Calculated properties

When the VMoO2(10-10) surface in P-3m1 (t_film = 9.5 Å) is calculated with PBEsol (remark: doubtful: the cells may differ in a second way, such as a distortion that only some of them made, so their differences needn't come from the stated change), the DOS near E_F (about ±0.2 eV) is 0.451 states/eV per atom.
We ran r2SCAN on the AgCuNiSn(100) surface in Pmn21 (t_film = 8.9 Å) (remark: doubtful) and found that its DOS near E_F (about ±0.2 eV) is 0.537 states/eV per atom.
When TaMo in Cmmm is calculated with optB88-vdW, the DOS near E_F (about ±0.2 eV) is 0.657 states/eV per atom and the Fermi-surface average of v_F is 7.098 10⁵ m/s.
When Hf2SiSn in P21/m is calculated with PBE, the DOS near E_F (about ±0.2 eV) is 0.384 states/eV per atom.